crystal & space group & case & theory & remark & highest Γ-point phonon frequency [cm⁻¹] \\
\hline
BaCdOS & P63mc & - & r2SCAN & without LO-TO splitting & 521 \\
Sr4SnS5 & I4/mmm & - & PBEsol & without LO-TO splitting & 265 \\
K$_2$TeBr$_6$ & I4/m, no. 87 & - & r2SCAN & without LO-TO splitting & 190 \\
ordered CdS$_{0.25}$Se$_{0.5}$Te$_{0.25}$ & P-4m2, no. 115 & under 6 GPa & Stillinger-Weber (force field) & without LO-TO splitting & 394 \\
Ag$_2$PbGeCl$_6$ & R3, no. 146 & - & HSE06 & without LO-TO splitting & 277 \\
Ag$_3$SO$_4$F & P-43m, no. 215 & - & r2SCAN & without LO-TO splitting & 1053 \\
Mo2C & P-3m1 & - & r2SCAN & without LO-TO splitting & 599 \\
PbMg$_4$Te$_2$Se$_3$ & Cm, no. 8 & - & PET-MAD-S 1.6 (machine-learned potential) & without LO-TO splitting & 299 \\